First-principles data

Calculations on FeCo4Zn [Cmmm] with r²SCAN yield a mean atoms-in-molecules (AIM) charge on Fe of 0.26 e, a mean atoms-in-molecules (AIM) charge on Co of -0.09 e and a mean atoms-in-molecules (AIM) charge on Zn of 0.11 e.